First-principles data

DFT (LDA) run on Y2ZnAl (P4/mmm) finished: volume = 21.5 Å³/atom